mBEEF gives Na3Ag3Bi2 (space group R-3m) (remark: doubtful: the gap is so narrow that the bands may be inverted) a mean electron mass of 0.10 electron masses.
r²SCAN gives orthorhombic Mo4Co3Ir (space group Pmm2) (at 2 GPa) a lattice constant a of 4.291 Å, a lattice constant b of 5.299 Å, a lattice constant c of 4.644 Å, a density of 11.84 g/cm³, a mean distance to the nearest neighbour of 2.603 Å and a shortest distance from Mo to its first shell of neighbours of 2.585 Å.
OFR2 gives L21 ZrCo2Al (on the lattice of ZrCo2Ga) a density of states within about 0.2 eV of the Fermi level of 0.355 states/eV per atom, a mean Fermi velocity of 3.833 10⁵ m/s, a spin polarisation near the Fermi level of 97.96 % and a largest spin moment on one atom of 0.655 μB.
r²SCAN gives hexagonal MoPt5 (space group P-62m) a density of states within about 0.2 eV of the Fermi level of 1.137 states/eV per atom.
HSE06+D3 predicts that C7H3ClN2O2 (space group P-1) (-0.8% uniaxial strain along [010]) has a calculated smallest direct gap of 3.934 eV.
GGA-PBEsol gives tetragonal YPdAl5 (space group P4/mmm) (+1% uniaxial strain along [100], other dimensions held) a calculated band gap of 0.00 eV.
r2SCAN+rVV10 predicts that C2Cl4N3P (space group Cmcm) has a calculated band gap of 3.94 eV.
HISS gives orthorhombic RhCo3Ag2 (space group Amm2) a calculated band gap of 0.00 eV.